Computed values

| formula | case | theory | remark | infrared intensity I_⊥ (per cell, field perpendicular to the surface plane) [km/mol] |
|---|---|---|---|---|
| Ru(0001), with a full layer of H in fcc hollows | band of the in-plane vibration of H bonded to three Ru (the lower in wavenumber of 2 such; 26 modes per cell), slab model with a cell area of 1.0 nm² | PBEsol | not checked against measurements | 0.1 |
| hydroxylated (101) face of α-cristobalite SiO2 with 4.9 OH nm⁻² present as single silanols | band of the O-H stretch of OH bonded to Si (one mode per cell) at the reacting site before the step O-SiMe3* + WF6 → O-WF5* + SiMe3F (earlier: SiMe3(NMe2) binds at O-H and loses NMe2 as HNMe2), slab model with a cell area of 1.6 nm² | PBEsol | not checked against measurements | 30 |